DFT results

Cu2Y3Si4 (C2/m) was studied in r2SCAN, where its interband contribution to ε2 at 3 eV equals 11 and its interband contribution to ε2 at 5 eV equals 9.8. Within HSE06, Sc3SI4Br3 (P3m1) is found to have a computed minimum direct band gap of 2.69 eV, a computed band gap in the presence of spin-orbit coupling of 2.42 eV and a computed minimum vertical band gap in the presence of SOC of 2.42 eV.